Calculated properties

| compound | case | functional | remark | Fermi level below the valence band edge (undoped host with as many holes in jellium) [eV] |
|---|---|---|---|---|
| GaSb (F-43m) with C on 1.56% of the Sb sites (2.7×10²⁰ cm⁻³) | periodic array of neutral dopants, at the undoped r2SCAN+rVV10 lattice, no spin-orbit coupling | TASK on r2SCAN geometries | not checked against measurements | 0.175 |